First-principles data

| crystal | space group | case | functional | remark | result |
|---|---|---|---|---|---|
| Sc6N5 | C2/m | (110) surface, 9.1 Å film | r²SCAN | - | average nearest-neighbor distance 2.110 Å; distance between the top and bottom atomic planes of the slab 8.174 Å; minimum nearest-neighbour distance 2.029 Å |
| (100) D023 MgAg₃ surface | - | 10.2 Å thin film | r²SCAN | - | E_surf 1.04 J/m² |
| triclinic Zn₃AsPO₈ | P1 | - | SCAN+rVV10 | - | harmonic average of the effective mass of holes over crystal directions 2.059 m_0 |
| MgIn2Se4 | P-42m | - | M05 | - | calculated largest gap near E_F 3.089 eV; calculated gap between the highest occupied and lowest unoccupied levels 3.089 eV |
| cubic TaFe₄Zn | F4̄3m | neutral N in an interstitial position, 24-site supercell | HSE12 | - | N(E) within ~0.4 eV of E_F 0.389 states/eV per atom; spin polarisation in the vicinity of the Fermi level -25.02 %; net spin magnetic moment per cell 37.36 μB; maximum local spin moment 3.035 μB |
| tetragonal Mg₄ScZn₅ | P4/mmm | neutral Sc vacancy, 40-site supercell | r²SCAN | - | mean outward relaxation of the nearest neighbours around the defect -0.379 Å; largest atomic shift in the host crystal 0.383 Å |
| Na2FeBr4 | Cmmm | - | SCAN+rVV10 | - | maximum local spin moment 3.590 μB |
| BaMg5Pt2 | Immm | (100) surface, 10.8 Å film | r²SCAN | doubtful | N(E) within ~0.2 eV of E_F 0.432 states/eV per atom |
| (010) monoclinic Cs₃IrF₆ surface | C2/m | 9.6 Å thin film | HSE | - | electron affinity (EA) 1.49 eV |
| (001) orthorhombic HfTi₅Ga₆ surface | Immm | 17.9 Å thin film | HISS | - | calculated bandgap 0.00 eV |
| diamond cubic Si | Fd-3m | (311) surface, 6.6 Å film, hydrogen-capped | HSE | - | electron affinity (EA) 3.16 eV |
| HfCo3Al2 | P-3m1 | neutral Hf vacancy, 36-atom cell | r2SCAN+rVV10 | - | N(E) within ~0.4 eV of E_F 0.545 states/eV per atom; spin polarisation in the vicinity of the Fermi level 11.89 %; net spin magnetic moment per cell 8.589 μB; maximum local spin moment 1.359 μB |
| VNi | Pmma | - | GGA-PBEsol | - | N(E) within ~0.4 eV of E_F 1.148 states/eV per atom; maximum local spin moment 0.001 μB; spin polarisation in the vicinity of the Fermi level -1.17 % |
| hexagonal BaSi₂ (barium disilicide) | P6/mmm | Au substitutional on Si, 1 out of 24 | r²SCAN | doubtful: the cells may differ in a second way, such as a distortion that only some of them made, so their differences needn't come from the stated change | c-axis lattice parameter 5.152 Å; change in average atomic volume 0.496 % |
| (101̄0) rhombohedral Sn₃BiTe₄ surface | R3̄m | 5.3 Å thin film | DFT-LDA | - | workfunction 4.18 eV |
| Ga8PAs7 | I-42m | Pb substituting for Ga (next to 3 As and 1 P), 1 in 16 | optB88-vdW | doubtful: it includes the strain energy of another functional's geometry | substitution energy 1.61 eV |
| tetragonal Ta₄WRu₃ | I4/mmm | Zr substitutional on Ta, 1 out of 16 | MACE-MPA-0 (machine-learned potential) | - | substitution energy -0.34 eV |
| monoclinic ordered In₀.₄Al₀.₆Sb | Cm | Sn substitutional on In, 1 out of 6 | vdW-DF-cx | doubtful: it includes the strain energy of another functional's geometry | substitution energy 0.83 eV |
| tetragonal Ba₅Au₂O₈ | I4/mmm | neutral interstitial O, relative to the pure elements, supercell of 30 atoms | optB88-vdW | - | formation energy 0.06 eV |
| trigonal TaWV₂S₈ | P3m1 | neutral W antisite on the vanadium site (site 2 of 2), 36-site supercell | PBEsol+DMFT | - | max. long-lived d moment (PM state) 0.512 μB; largest unscreened (instantaneous) d-shell local moment 1.825 μB |
| PdGaO2 | R-3m | (11-20) surface, 13.2 Å film | HSE | - | calculated bandgap 0.00 eV |
| orthorhombic MgCrGaS₄ | Imma | neutral Ga antisite on the Cr site, 28-site supercell | evGW0@r2SCAN | - | calculated largest gap near E_F 2.098 eV; calculated gap between the highest occupied and lowest unoccupied levels 2.098 eV |
| tetragonal Hf₂VC₃ | I4/mmm | P substitutional on C (next to 2 Hf and 4 V), 1 out of 15 | BLYP | - | N(E) within ~0.4 eV of E_F 0.334 states/eV per atom |
| (010) orthorhombic ordered Cd₀.₅Hg₀.₅S surface | Pmc2₁ | 21.5 Å thin film | r2SCAN+rVV10 | - | electron affinity (EA) 5.15 eV |
| tetragonal Au₂In₂BiSb | P4̄m2 | Sn substitutional on In (site 1 of 2), Sn doping level: 25% | GGA-PBEsol | - | N(E) within ~0.4 eV of E_F 0.416 states/eV per atom |
| rhombohedral Zr₂NiIr₃ | R3̄m | - | PET-OMat-S (machine-learned potential) | - | V/N 16.2 Å3/atom |
| TiMo3STe7 | Pm | neutral Mo-on-Te antisite (site 4 of 7), 24-atom cell, from the pure elements | r²SCAN | doubtful: it includes the strain energy of another functional's geometry | formation energy 4.07 eV |
| rhombohedral TlLaInCuCl₆ | R3 | - | DD-RSH-CAM | - | threshold energy for strong absorption (10 per micrometer) 4.410 eV; reflectance (589 nm) 11.64 %; optical constant n at 589 nm 2.036; k (589 nm) 0.000; optical constant n at 193 nm 2.194; k (193 nm) 0.525 |
| (110) tetragonal Mn₄FePtNi₄ surface | P4/m | 18.8 Å thin film | WC | - | workfunction 3.52 eV |
| MgCdCoAs2O8 | P1 | - | GGA-PBEsol | - | ρ 4.761 g/cm3; average nearest-neighbor distance 1.790 Å; unit-cell edge length a 5.276 Å; length of lattice vector b 5.278 Å; c-axis lattice parameter 6.783 Å; average distance between Mg and its 5 nearest neighbours 2.045 Å |
| Rb3OI | P63/mmc | (11-20) surface, 7.7 Å film | HSE | - | ionisation energy 2.92 eV |
| (110) cubic PtGaGe surface | F4̄3m | 4.2 Å thin film | optB86b-vdW | doubtful: it includes the strain energy of another functional's geometry | E_surf 1.12 J/m² |